[HISS] normal As–As bond in the vicinity of the In0.5Ga0.5As(001)/Al2O3 interface (In0.5Ga0.5As with As termination), 1.2 Å into the In0.5Ga0.5As from interface 1, the upper As-terminated (001) face of In0.5Ga0.5As against Al2O3, total charge 0, reaction: among the atoms of As-As + NH3, a step that breaks As-Al, O-Al and N-H and forms As-H (remark: one path at one site in one model; the reactants have a lower arrangement; the products have a lower arrangement; not checked against measurements): ΔE = E_final − E_initial = 0.19 eV